Simulation summary

Calculations on a free-standing (010) slab of polar orthorhombic (Pca21) ZrO₂ with 6 cation layers (polar axis c, 2×1 cell, bare, doped with 1 Al for Zr and 1 interstitial H per 54 Å² cell, dopants in the middle layers) with r²SCAN on r²SCAN+rVV10 geometries (remark: not checked against measurements) yield an energy of solution of aluminum from corundum and H₂O, forming monoclinic ZrO₂ of 0.317 eV per Al and an absolute change on doping in the vacuum-level difference between the two faces of 0.10 eV. Calculations on a free-standing (111) slab of polar orthorhombic (Pca21) HfO₂ with 6 cation layers (c-axis polarization, 1×2 cell (90 Å²) containing 1 O vacancy and 2 Al in place of Hf, the dopants in the outermost cation plane on the P− side, with 2 OH⁻ adsorbed on P+ and 2 H⁺ on P−) with LDA on r²SCAN+rVV10 geometries (remark: not checked against measurements; includes a lasting rearrangement of the host) yield a solution energy E_sol with respect to α-alumina and monoclinic HfO₂ of 0.561 eV per Al. Calculations on the 6-cation-layer rutile (P42/mnm) TiO₂(110) slab in vacuum (2×1 cell, bare faces, 1 aluminum in place of titanium and 1 fluorine in place of oxygen per 38 Å² cell, dopants in the first cation layer from the surface) with r²SCAN on r²SCAN+rVV10 geometries (remark: not checked against measurements) yield a solution energy (taking up corundum and HF and giving off rutile TiO2 and H2O) of -0.549 eV per Al and a doping-induced change in the vacuum level difference (dopant-side surface minus opposite surface) of -0.08 eV.